orthorhombic Ti2Ge3Si(001) surface (space group C2221, #20) (terminated by TiGe2 over TiGeSi and, on the other side, terminated by TiGeSi over TiGe2) was studied in r2SCAN meta-GGA, where its γ_avg equals 1.74 J m-2 and its directionally averaged mean tensile surface stress f equals 2.9 N/m. Within r2SCAN meta-GGA, the (001) surface of monoclinic Ca2Fe9O13 (calcium iron oxide) (space group C2/m, #12) (terminated by O over Fe and, on the other side, terminated by CaO over O) is found to have a γ_avg of 1.45 J m-2 and a directionally averaged mean tensile surface stress f of -0.9 N/m. Within r2SCAN meta-GGA, tetragonal intermetallic ScTiCu4Ga2(101) surface (space group P4/mmm, #123) (terminated by ScTi over Cu and, on the other side, terminated by Cu over Cu and 2 Ga) is found to have a γ_avg of 1.72 J m-2 and a directionally averaged mean tensile surface stress f of 2.8 N/m. cubic intermetallic SmPt4In(111) surface (space group F-43m, #216) (terminated by In over Pt and, on the other side, terminated by 3 Pt over Sm) was studied in r2SCAN meta-GGA, where its γ_avg equals 1.42 J m-2 and its directionally averaged mean tensile surface stress f equals 1.4 N/m. Within r2SCAN meta-GGA, the (111) surface of cubic Sc6Al2O (scandium aluminum oxide) (space group Fm-3m, #225) (terminated by O over Sc3Al and, on the other side, terminated by Sc3Al over Sc3Al) is found to have a γ_avg of 1.24 J m-2 and a directionally averaged mean tensile surface stress f of 0.2 N/m. The (111) surface of cubic Ti6Ga2O (titanium gallium oxide) (space group Fm-3m, #225) (terminated by O over Ti3Ga and, on the other side, terminated by Ti3Ga over Ti3Ga) was studied in r2SCAN meta-GGA, where its γ_avg equals 1.89 J m-2 and its directionally averaged mean tensile surface stress f equals 1.0 N/m. The (10-10) surface of hexagonal TmFe4B (thulium iron boride) (space group P6/mmm, #191) (terminated by Tm2Fe2 over FeB and, on the other side, terminated by FeB over 4 Fe) was studied in r2SCAN meta-GGA, where its γ_avg equals 2.24 J m-2 and its directionally averaged mean tensile surface stress f equals 1.3 N/m. hexagonal intermetallic NdAuIn(11-21) surface (space group P-62m, #189) (terminated by AuIn over Nd and, on the other side, terminated by 2 Au over 2 Nd) was studied in r2SCAN meta-GGA, where its γ_avg equals 1.01 J m-2 and its directionally averaged mean tensile surface stress f equals 1.2 N/m. hexagonal intermetallic Ba3Al5(0001) surface (space group P63/mmc, #194) (terminated by Ba over Al and, on the other side, terminated by Al over Ba) was studied in r2SCAN meta-GGA, where its γ_avg equals 0.50 J m-2 and its directionally averaged mean tensile surface stress f equals -0.1 N/m. The (110) surface of cubic Zr3Zn3C (zirconium zinc carbide) (space group Fd-3m, #227) (terminated by Zn over 2 Zr and, on the other side, terminated by Zr2Zn3C over Zn) was studied in r2SCAN meta-GGA, where its γ_avg equals 2.00 J m-2 and its directionally averaged mean tensile surface stress f equals 1.6 N/m. Within r2SCAN meta-GGA, the (100) surface of Na4Si23 (space group Pm-3n) (ending in Na3Si6 over 2 Si and, on the other side, ending in 2 Si over 4 Si) is found to have a γ_avg of 0.85 J m-2 and a directionally averaged mean tensile surface stress f of -0.2 N/m. The (110) surface of cubic LaPd3S4 (lanthanum palladium sulfide) (space group Pm-3n, #223) (terminated by a half layer of Pd over LaS2 and, on the other side, terminated by a half layer of Pd over PdS2) was studied in r2SCAN meta-GGA, where its γ_avg equals 0.90 J m-2 and its directionally averaged mean tensile surface stress f equals 0.6 N/m. The (100) surface of TlH2PO4 (space group P21/c) (ending in half a plane of H over O) was studied in r2SCAN meta-GGA, where its γ_avg equals 0.17 J m-2 and its directionally averaged mean tensile surface stress f equals 0.1 N/m. Within r2SCAN meta-GGA, the (100) surface of TiGe2O6 (space group C2/c) (ending in 2 O over Ge and, on the other side, ending in O over Ti) is found to have a γ_avg of 0.60 J m-2, an E − E_VBM of occupied surface states of 0.30 eV and a directionally averaged mean tensile surface stress f of 1.7 N/m. β-Ag2HgI4(102) surface (terminated by I over Ag2HgI2) was studied in r2SCAN+rVV10, where its γ_avg equals 0.23 J m-2 and its directionally averaged mean tensile surface stress f equals 0.1 N/m. tetragonal intermetallic Ta2Au(110) surface (space group P42/mnm, #136) (terminated by TaAu (out of TaAu2) over Ta2Au2 and, on the other side, terminated by Au (out of TaAu2) over Ta6Au2) was studied in r2SCAN meta-GGA, where its γ_avg equals 2.38 J m-2 and its directionally averaged mean tensile surface stress f equals 2.1 N/m. α-PdSn2(101) surface (terminated by Sn over 2 Sn and Pd and, on the other side, terminated by Sn over Pd) was studied in r2SCAN meta-GGA, where its γ_avg equals 0.70 J m-2 and its directionally averaged mean tensile surface stress f equals 0.5 N/m. The (110) surface of orthorhombic CuInTiS4 (copper indium titanium sulfide) (space group Imma, #74) (terminated by a half layer of Cu over InTiS4) was studied in r2SCAN meta-GGA, where its γ_avg equals 0.43 J m-2 and its directionally averaged mean tensile surface stress f equals 0.7 N/m. Within r2SCAN+rVV10, the (001) surface of Hg4TeSe2S (space group I-42m) (ending in half a plane of Hg over 2 Se and, on the other side, ending in half a plane of Hg over TeS) is found to have a γ_avg of 0.25 J m-2 and a directionally averaged mean tensile surface stress f of 0.3 N/m. tetragonal Mg2SnSiAs4(101) surface (space group I-4, #82) (terminated by a half layer of Mg over As and Sn and, on the other side, terminated by a half layer of Mg over As and Mg) was studied in r2SCAN+rVV10, where its γ_avg equals 1.02 J m-2 and its directionally averaged mean tensile surface stress f equals 0.9 N/m. The (103) surface of tetragonal Cu2InGaSe4 (copper indium gallium selenide) (space group I-42m, #121) (terminated by a half layer of Cu over Se) was studied in r2SCAN meta-GGA, where its γ_avg equals 0.45 J m-2 and its directionally averaged mean tensile surface stress f equals 0.2 N/m. The (11-1) surface of AgPdZr2F11 (space group C2/m) (ending in PdF2 over F and, on the other side, ending in F over F and Zr) was studied in r2SCAN meta-GGA, where its γ_avg equals 0.43 J m-2 and its directionally averaged mean tensile surface stress f equals 0.5 N/m. Within r2SCAN meta-GGA, hexagonal intermetallic BaIr2In9(0001) surface (space group P6/mmm, #191) (terminated by Ba (out of BaIr2In3) over 6 In and, on the other side, terminated by Ir2In3 (out of BaIr2In3) over 6 In) is found to have a γ_avg of 0.89 J m-2 and a directionally averaged mean tensile surface stress f of 0.8 N/m. monoclinic Hg3SeS2(110) surface (space group Cc, #9) (terminated by Se over Hg and Se and, on the other side, terminated by Hg over S and Hg) was studied in r2SCAN+rVV10, where its γ_avg equals 0.43 J m-2 and its directionally averaged mean tensile surface stress f equals 0.1 N/m. Within r2SCAN+rVV10, tetragonal Cd4TeSeS2(001) surface (space group I-42m, #121) (terminated by a half layer of Cd over 2 S and, on the other side, terminated by a half layer of Cd over TeSe) is found to have a γ_avg of 0.58 J m-2 and a directionally averaged mean tensile surface stress f of 0.0 N/m. Within r2SCAN meta-GGA, orthorhombic intermetallic Tm6Ni2Ga(101) surface (space group Immm, #71) (terminated by Ga over TmNi and, on the other side, terminated by TmNi over 2 Tm) is found to have a γ_avg of 1.27 J m-2 and a directionally averaged mean tensile surface stress f of 0.5 N/m. The (001) surface of monoclinic W2NiP3 (tungsten nickel phosphide) (space group C2/m, #12) (terminated by P over P and W and, on the other side, terminated by W over P) was studied in r2SCAN meta-GGA, where its γ_avg equals 1.89 J m-2 and its directionally averaged mean tensile surface stress f equals 0.0 N/m. The (10-11) surface of 3R-AgNiO2 (space group R-3m) (ending in half a plane of O over Ag and, on the other side, ending in half a plane of O over Ni) was studied in r2SCAN meta-GGA, where its γ_avg equals 1.47 J m-2 and its directionally averaged mean tensile surface stress f equals 1.4 N/m. The (10-10) surface of trigonal TiNbC (titanium niobium carbide) (space group P3m1, #156) (terminated by Nb over C and, on the other side, terminated by Ti over C) was studied in r2SCAN meta-GGA, where its γ_avg equals 2.84 J m-2 and its directionally averaged mean tensile surface stress f equals 2.1 N/m. Within r2SCAN meta-GGA, the (001) surface of Ca3Pd7Si4 (space group C2/m) (ending in half a plane of Si over PdSi and, on the other side, ending in half a plane of Si over Pd) is found to have a γ_avg of 1.18 J m-2 and a directionally averaged mean tensile surface stress f of 0.1 N/m. The (100) surface of Ba4Zr3TiO12 (space group I4mm) (ending in Ba4O4 over Zr3TiO8 and, on the other side, ending in Zr3TiO8 over Ba4O4) was studied in r2SCAN meta-GGA, where its γ_avg equals 1.14 J m-2, its E − E_VBM of occupied surface states equals 0.85 eV and its directionally averaged mean tensile surface stress f equals 1.7 N/m. cubic NpPd3(100) surface (terminated by NpPd over 2 Pd and, on the other side, terminated by 2 Pd over NpPd) was studied in r2SCAN meta-GGA, where its γ_avg equals 1.64 J m-2 and its directionally averaged mean tensile surface stress f equals 0.8 N/m.